Computed values

With DD-r2SCAN, we obtain for the O vacancy in monoclinic hafnium dioxide (O site, CN = 4 (Hf), d_avg = 2.20 Å, M = 0 μB (q = 0), 1 μB (q = -1)) (remark: such barriers missed their lab check, and real ones can be far lower) a ΔE_b for electron capture, q = 0 (classical, from potential energy curves along the configuration coordinate) of 0.00 eV and a Marcus barrier for conduction-band electron capture by the 0 charge state of 0.00 eV.